Relaxed structures from a DFT study of O on P's site at the perfect screw dislocation in InP (F-43m)

They can include metastable forms and reference structures, such as a clean host or a free molecule. Learned potentials proposed many of the starting structures, and made any amorphous part.

The defect in the dipole's cell (In288OP287, charge +1), relaxed in r2SCAN:
576
Lattice="22.1075 -20.4519 2.0873 21.4886 20.4519 -2.0897 0 0 16.707" pbc="T T T"
In 31.326 10.641 -1.029
P 14.391 9.743 -0.825
P 28.904 9.83 -0.804
In 14.387 7.182 -0.718
P 26.496 6.435 -0.61
P 21.652 9.805 -0.574
In 16.803 10.593 -0.645
In 24.06 10.679 -0.618
P 16.804 13.15 -0.616
In 26.465 14.108 -0.644
P 19.252 6.374 -0.547
In 21.656 7.25 -0.527
P 24.055 13.235 -0.544
In 19.209 14.024 -0.517
In 19.277 3.824 -0.386
P 19.189 16.578 -0.354
In 21.587 17.464 -0.329
In 35.139 0.367 -0.013
In 42.346 0.414 0.014
P 21.482 20.009 -0.035
In 6.02 0.496 0.106
P 26.766 -3.791 0.42
In 14.7 -3.076 0.412
P 5.916 3.035 0.415
In 37.441 3.77 0.448
In 29.184 -2.941 0.525
P 35.033 2.882 0.637
P 12.35 -4.049 0.737
In 8.325 3.847 0.678
In 12.289 -6.566 0.816
P 8.328 6.415 0.782
P 31.638 -7.206 0.859
In 32.566 7.224 0.908
P 10.751 9.778 1.013
P 32.555 9.783 1.023
In 10.746 7.211 1.128
P 9.841 -7.254 1.18
In 34.038 -6.358 1.213
In 13.176 10.584 1.236
P 34 -3.768 1.298
In 30.051 3.956 1.312
P 30.124 6.484 1.252
In 27.695 10.701 1.311
P 13.23 2.891 1.377
P 15.613 6.343 1.407
P 27.7 13.261 1.407
P 11.152 -0.614 1.522
In 18.024 7.202 1.524
In 25.275 7.286 1.483
P 18.02 9.759 1.457
P 25.282 9.841 1.459
In 20.428 10.632 1.515
In 15.59 13.992 1.464
P 4.947 -3.786 1.64
In 36.436 -3.038 1.644
In 7.344 -2.878 1.563
P 27.691 3.059 1.64
In 15.625 3.783 1.578
P 22.873 6.407 1.569
P 20.421 13.188 1.569
In 22.827 14.064 1.563
P 20.491 2.964 1.733
In 22.885 3.854 1.721
P 22.795 16.617 1.741
In 13.461 0.382 2.003
In 27.715 0.535 2.011
P 18.2 -0.469 2.109
P 36.311 -0.494 2.074
P 25.37 -0.412 2.082
In 20.588 0.42 2.056
In 38.734 0.39 2.108
In 2.376 0.453 2.078
P 7.235 -0.357 2.172
P 20.798 -17.49 2.397
In 23.202 -16.604 2.408
P 23.111 -3.833 2.396
In 18.284 -3.018 2.385
P 15.886 -3.897 2.525
In 25.511 -2.956 2.457
P 38.664 2.929 2.502
In 4.715 3.873 2.52
P 23.179 -14.048 2.561
In 18.34 -13.253 2.603
In 25.587 -13.18 2.642
In 20.742 -9.823 2.613
P 20.733 -7.264 2.559
In 23.139 -6.391 2.569
P 15.929 -14.123 2.706
P 18.333 -10.695 2.665
P 25.589 -10.617 2.671
P 28.004 -7.179 2.726
In 15.897 -6.452 2.663
P 30.449 -3.752 2.736
In 11.04 -3.02 2.697
In 27.997 -9.744 2.814
P 9.551 3.123 2.839
In 33.849 3.783 2.816
In 13.491 -9.862 2.879
P 13.492 -7.308 2.918
In 30.428 -6.345 2.909
P 33.783 6.342 2.951
In 9.484 0.586 3.09
In 31.337 10.669 3.15
P 35.292 -7.311 3.275
In 8.631 -6.332 3.313
P 31.37 3.122 3.346
P 11.982 6.345 3.268
In 11.986 3.773 3.391
In 28.893 7.312 3.366
P 14.386 9.754 3.37
P 28.91 9.861 3.383
P 8.666 -3.76 3.514
In 32.844 -3.075 3.489
In 14.394 7.192 3.468
In 16.801 10.597 3.533
In 26.463 14.094 3.529
P 19.242 6.356 3.631
P 26.489 6.455 3.575
P 21.647 9.793 3.603
In 24.055 10.669 3.561
P 16.8 13.155 3.563
P 24.053 13.225 3.63
P 37.694 -3.904 3.695
P 16.852 2.921 3.717
In 26.473 3.911 3.731
In 21.647 7.237 3.652
In 19.206 14.029 3.664
In 3.707 -2.951 3.775
In 40.092 -3.021 3.835
P 24.094 3.006 3.832
In 19.259 3.799 3.797
P 19.179 16.584 3.831
In 21.578 17.471 3.856
P 40.017 -0.473 4.13
In 16.899 0.384 4.138
In 24.159 0.462 4.136
In 31.082 0.778 4.108
P 14.461 -0.487 4.25
P 3.528 -0.417 4.16
P 21.795 -0.448 4.158
P 28.903 -0.41 4.155
In 42.405 0.418 4.171
In 5.902 0.454 4.247
P 21.464 20.016 4.176
In 35.314 0.418 4.279
P 24.421 -17.453 4.478
In 19.585 -16.646 4.514
P 19.497 -3.876 4.483
In 21.892 -2.994 4.463
In 19.521 -6.43 4.645
P 26.734 -3.794 4.601
In 14.637 -3.033 4.588
P 5.939 3.016 4.595
In 37.46 3.789 4.645
P 19.557 -14.089 4.676
P 26.8 -14.023 4.737
In 21.965 -13.213 4.658
P 21.956 -10.654 4.704
In 24.366 -9.786 4.747
P 17.117 -7.304 4.737
P 24.356 -7.224 4.679
In 29.146 -2.964 4.738
In 14.721 -13.281 4.831
In 17.123 -9.859 4.768
In 26.765 -6.36 4.783
P 33.018 -0.659 4.789
P 35.049 2.911 4.85
In 29.209 -13.175 4.924
P 14.716 -10.729 4.926
P 29.208 -10.617 4.918
P 12.197 -3.779 4.887
In 8.323 3.961 4.901
P 31.639 -7.255 5.037
In 12.236 -6.372 4.986
P 8.313 6.494 4.974
In 32.564 7.22 5.089
In 31.631 -9.819 5.15
P 10.752 9.788 5.198
P 32.551 9.779 5.196
In 10.752 7.224 5.305
P 9.837 -7.218 5.362
In 34.092 -6.58 5.377
P 34.161 -4.053 5.45
P 30.128 6.454 5.423
In 30.08 3.922 5.536
In 13.177 10.581 5.453
In 27.683 10.698 5.499
P 13.212 2.827 5.59
P 15.606 6.317 5.589
P 18.018 9.752 5.632
P 25.273 9.836 5.642
P 27.682 13.252 5.593
In 7.367 -2.924 5.715
In 18.016 7.192 5.701
In 25.27 7.283 5.676
In 20.427 10.629 5.69
P 20.426 13.187 5.743
In 15.593 13.977 5.655
In 22.833 14.068 5.737
P 4.955 -3.804 5.811
In 36.519 -3.082 5.807
P 27.696 3.036 5.81
In 15.611 3.75 5.768
P 22.869 6.404 5.75
P 20.493 2.963 5.913
In 22.887 3.852 5.913
P 22.809 16.623 5.912
In 9.459 0.55 6.041
P 18.201 -0.479 6.212
P 36.574 -0.546 6.228
In 20.584 0.417 6.21
In 27.68 0.503 6.208
P 7.118 -0.417 6.299
P 25.329 -0.418 6.26
In 38.912 0.394 6.283
In 2.37 0.454 6.3
In 13.355 0.344 6.436
In 18.269 -3.024 6.546
P 20.809 -17.489 6.575
In 23.208 -16.607 6.583
P 23.102 -3.837 6.584
P 23.184 -14.052 6.738
P 20.73 -7.263 6.745
P 15.874 -3.91 6.659
In 25.499 -2.956 6.65
P 38.692 2.922 6.679
In 4.712 3.874 6.675
In 18.345 -13.245 6.784
In 25.59 -13.181 6.822
P 25.581 -10.624 6.848
In 20.743 -9.821 6.795
In 15.893 -6.464 6.824
In 23.136 -6.393 6.754
P 15.934 -14.111 6.9
P 18.333 -10.689 6.852
P 27.985 -7.216 6.897
P 30.415 -3.831 6.887
In 13.486 -9.864 7.019
In 27.993 -9.776 6.986
P 13.48 -7.308 7.016
P 32.994 -0.681 7.022
P 9.54 2.986 6.969
In 33.753 3.769 7.029
In 30.404 -6.395 7.077
In 11.045 -3.13 7.129
P 33.771 6.335 7.133
In 31.325 10.641 7.331
In 32.858 -3.202 7.433
P 11.968 6.342 7.443
P 35.289 -7.317 7.528
In 8.61 -6.354 7.506
P 31.339 2.96 7.527
In 11.938 3.775 7.544
In 28.895 7.284 7.547
P 11.151 -0.614 7.612
In 14.389 7.17 7.649
P 14.395 9.729 7.559
P 28.902 9.834 7.557
P 8.616 -3.796 7.729
In 16.806 10.587 7.714
In 24.056 10.682 7.741
P 16.808 13.143 7.747
In 26.464 14.111 7.712
P 19.25 6.374 7.81
P 26.491 6.427 7.754
In 21.653 7.25 7.832
P 21.649 9.805 7.782
P 24.053 13.237 7.812
In 19.212 14.02 7.84
P 37.694 -3.923 7.905
In 3.723 -2.937 7.945
P 16.883 2.933 7.902
In 26.506 3.876 7.926
In 40.083 -3.025 8.029
P 24.108 2.999 8.017
In 19.276 3.822 7.975
P 19.19 16.573 8.009
In 21.587 17.461 8.03
In 35.183 0.306 8.219
P 3.621 -0.399 8.342
P 21.771 -0.438 8.349
P 28.881 -0.432 8.277
In 17.101 0.405 8.312
In 24.16 0.455 8.34
P 21.49 20.006 8.339
P 14.771 -0.535 8.402
P 39.981 -0.486 8.394
In 42.366 0.414 8.39
In 31.224 0.521 8.43
In 6.022 0.498 8.462
In 21.875 -2.986 8.643
P 24.416 -17.449 8.662
In 19.601 -16.635 8.695
P 19.476 -3.868 8.659
In 21.972 -13.212 8.834
In 19.508 -6.425 8.824
P 26.742 -3.81 8.771
In 14.701 -3.076 8.768
P 5.918 3.037 8.771
In 37.413 3.74 8.801
P 19.566 -14.084 8.853
P 26.804 -14.02 8.918
P 21.961 -10.655 8.882
In 17.108 -9.854 8.95
In 24.369 -9.787 8.927
P 17.1 -7.294 8.918
P 24.36 -7.23 8.857
In 29.147 -2.935 8.88
In 14.702 -13.264 9.016
In 26.768 -6.365 8.958
P 35.01 2.812 8.983
In 8.326 3.851 9.034
In 29.206 -13.15 9.137
P 14.69 -10.701 9.103
P 29.212 -10.595 9.109
P 12.35 -4.049 9.092
P 8.33 6.419 9.139
P 31.636 -7.228 9.217
In 12.289 -6.567 9.172
In 31.639 -9.797 9.337
In 32.558 7.22 9.27
P 10.751 9.784 9.375
P 32.554 9.78 9.38
P 9.841 -7.254 9.535
In 10.746 7.216 9.486
In 34.047 -6.42 9.566
P 34.044 -3.844 9.617
P 30.134 6.435 9.597
In 13.171 10.602 9.608
P 13.229 2.891 9.733
In 30.157 3.889 9.671
In 27.692 10.705 9.67
P 15.614 6.341 9.773
In 25.276 7.286 9.844
P 18.021 9.759 9.818
P 25.28 9.841 9.814
P 27.7 13.265 9.762
In 15.588 14.001 9.82
In 7.345 -2.876 9.917
P 11.152 -0.615 9.875
In 15.625 3.782 9.937
P 22.873 6.407 9.926
In 18.024 7.203 9.882
In 20.428 10.633 9.872
P 20.42 13.188 9.928
In 22.826 14.064 9.92
P 4.947 -3.784 9.996
In 36.462 -3.044 9.967
P 27.758 3 9.989
P 20.494 2.964 10.094
In 22.889 3.853 10.087
P 22.794 16.616 10.099
P 36.214 -0.531 10.41
P 25.393 -0.413 10.449
In 13.461 0.382 10.358
In 20.586 0.421 10.43
In 27.784 0.445 10.4
In 2.38 0.455 10.44
P 18.199 -0.469 10.472
P 7.239 -0.356 10.527
In 38.648 0.356 10.466
In 18.283 -3.019 10.745
P 20.804 -17.489 10.763
In 23.207 -16.6 10.769
P 23.107 -3.838 10.751
In 25.507 -2.955 10.814
P 23.183 -14.044 10.92
P 20.73 -7.269 10.915
In 23.136 -6.394 10.925
P 15.885 -3.898 10.882
P 38.633 2.898 10.856
In 4.719 3.88 10.876
In 18.332 -13.266 10.957
In 25.592 -13.172 11
P 18.328 -10.706 11.021
P 25.597 -10.608 11.027
In 20.737 -9.828 10.968
In 15.895 -6.454 11.021
P 30.491 -3.7 11.05
P 15.92 -14.147 11.061
P 28.025 -7.16 11.074
In 11.041 -3.02 11.051
In 13.49 -9.865 11.239
In 28.006 -9.726 11.168
P 9.553 3.126 11.193
In 33.792 3.767 11.171
P 13.491 -7.311 11.275
In 30.447 -6.291 11.251
In 31.463 0.413 11.28
P 33.788 6.329 11.3
In 9.486 0.589 11.443
In 31.335 10.668 11.503
P 11.984 6.351 11.624
P 35.284 -7.29 11.658
In 8.631 -6.332 11.668
In 32.899 -2.864 11.685
P 31.402 2.973 11.708
In 11.987 3.778 11.746
In 28.906 7.295 11.703
P 14.383 9.77 11.734
P 28.912 9.849 11.729
In 14.392 7.205 11.828
P 8.667 -3.759 11.868
P 26.5 6.436 11.919
In 16.8 10.607 11.89
In 24.055 10.67 11.915
P 16.793 13.165 11.923
In 26.463 14.096 11.883
O 33.095 -0.756 11.987
In 26.515 3.883 12.044
P 19.243 6.357 11.987
In 21.647 7.239 12.006
P 21.648 9.795 11.958
P 24.054 13.225 11.985
In 19.201 14.033 12.02
P 37.675 -3.899 12.056
In 3.706 -2.95 12.131
P 16.851 2.919 12.073
In 40.074 -3.026 12.191
P 24.12 3.002 12.184
In 19.257 3.801 12.152
P 19.167 16.587 12.189
In 21.568 17.47 12.211
P 39.977 -0.479 12.476
P 3.534 -0.417 12.518
P 21.822 -0.445 12.523
P 29.206 -0.352 12.462
In 16.895 0.383 12.496
In 42.371 0.414 12.524
In 24.196 0.458 12.502
P 21.455 20.015 12.519
P 14.458 -0.488 12.606
In 34.905 0.18 12.641
In 5.907 0.457 12.602
P 24.426 -17.45 12.837
P 19.503 -3.877 12.84
In 21.9 -2.992 12.82
In 19.556 -16.662 12.87
P 26.768 -3.782 12.938
In 14.636 -3.034 12.943
P 5.944 3.021 12.949
P 19.545 -14.103 13.031
In 21.955 -13.218 13.013
P 24.37 -7.219 13.03
In 19.523 -6.432 13.001
In 29.169 -2.878 13.033
In 37.37 3.692 12.992
P 26.806 -14.014 13.093
P 21.956 -10.657 13.058
In 17.122 -9.865 13.124
In 24.367 -9.781 13.1
P 17.12 -7.309 13.093
In 26.781 -6.344 13.13
In 14.719 -13.295 13.189
P 12.197 -3.78 13.241
P 34.95 2.767 13.179
In 29.213 -13.157 13.279
P 14.717 -10.741 13.281
P 29.218 -10.597 13.272
In 12.234 -6.373 13.34
In 8.326 3.969 13.253
P 8.318 6.505 13.326
P 31.641 -7.208 13.383
In 32.559 7.216 13.431
In 31.636 -9.777 13.502
P 10.751 9.811 13.545
P 32.553 9.777 13.546
P 9.836 -7.218 13.716
In 34.061 -6.414 13.704
In 10.755 7.243 13.656
P 34.081 -3.861 13.761
In 30.126 3.873 13.78
P 30.133 6.427 13.752
In 13.162 10.647 13.791
In 27.687 10.693 13.844
P 13.212 2.828 13.943
P 15.608 6.318 13.939
P 27.683 13.248 13.944
In 25.277 7.277 14.012
P 18.02 9.755 13.985
P 25.277 9.832 13.99
In 20.428 10.632 14.044
In 15.578 14.003 14.009
In 7.368 -2.923 14.068
P 27.732 3.038 14.147
In 15.61 3.752 14.121
P 22.873 6.405 14.1
In 18.017 7.196 14.054
P 20.426 13.189 14.096
In 22.833 14.069 14.09
P 4.956 -3.803 14.165
In 36.486 -3.051 14.165
In 22.891 3.853 14.247
P 20.496 2.963 14.262
P 22.808 16.624 14.262
In 9.461 0.553 14.395
In 27.834 0.502 14.457
P 18.205 -0.48 14.565
P 36.425 -0.525 14.572
P 25.448 -0.404 14.6
In 20.588 0.417 14.559
In 38.796 0.37 14.597
In 2.363 0.453 14.649
P 7.122 -0.416 14.653
In 13.352 0.345 14.79
P 20.797 -17.493 14.927
In 23.199 -16.608 14.935
P 23.128 -3.83 14.935
In 18.272 -3.024 14.9
P 15.877 -3.91 15.012
In 25.532 -2.948 14.986
P 38.664 2.906 15.025
In 4.712 3.875 15.025
P 23.183 -14.051 15.09
In 18.313 -13.281 15.137
In 20.735 -9.831 15.148
P 20.737 -7.268 15.097
In 23.145 -6.39 15.103
In 25.59 -13.174 15.175
P 18.325 -10.715 15.204
P 25.59 -10.614 15.2
P 28.006 -7.189 15.248
In 15.894 -6.464 15.177
P 30.441 -3.76 15.216
P 15.903 -14.18 15.252
In 28.002 -9.753 15.339
P 9.542 2.99 15.321
In 33.788 3.772 15.34
In 13.486 -9.866 15.37
P 13.481 -7.309 15.369
In 30.421 -6.329 15.425
In 11.044 -3.129 15.483
P 33.104 -0.47 15.457
P 33.775 6.34 15.476
In 32.841 -2.954 15.796
P 11.968 6.347 15.79
P 35.257 -7.235 15.853
In 8.609 -6.354 15.859
P 31.324 3.149 15.915
In 11.939 3.779 15.894
In 28.904 7.278 15.868
P 11.15 -0.613 15.966
P 8.616 -3.797 16.082
In 31.126 0.677 16.221
In 26.49 3.886 16.224
P 37.663 -3.898 16.268
In 3.722 -2.938 16.296
P 16.884 2.933 16.251
In 40.062 -3.021 16.384
P 24.104 2.998 16.355
In 24.19 0.453 16.648
P 39.951 -0.476 16.7
P 3.619 -0.4 16.69
P 21.795 -0.435 16.686
P 28.933 -0.4 16.695
In 17.099 0.405 16.66
P 14.769 -0.535 16.753
P 24.415 -17.449 17.011
In 19.574 -16.646 17.04
P 19.486 -3.865 17.01
In 21.887 -2.984 16.988
P 19.556 -14.092 17.204
In 21.964 -13.215 17.184
P 21.961 -10.656 17.234
P 24.369 -7.222 17.209
In 19.513 -6.423 17.173
P 26.805 -14.018 17.268
In 17.11 -9.854 17.298
In 24.371 -9.783 17.277
P 17.104 -7.294 17.269
In 26.779 -6.355 17.307
In 14.704 -13.265 17.358
In 29.207 -13.145 17.488
P 14.693 -10.701 17.453
P 29.215 -10.587 17.461
In 31.64 -9.78 17.686
